{"formula": "V_N+S near the SiO₂-on-Si₃N₄ interface", "case": "distance from interface 1 into the amorphous SiO₂: 1.1 Å", "xc": "HSE06", "remark": "one site in one model; this method missed its lab check", "ε(+1/-1) − E_VBM, a-Si₃N₄ [eV]": 2.67}